Calculated properties

1. (0001) Ag3Ti2CO2 surface (#166): PBEsol surface energy γ 0.22 J/m^2